Simulation summary

Formula, Symmetry, Theory, Computed bandgap energy [eV]
KLaSiSe2S2, P21, HSEsol, 3.42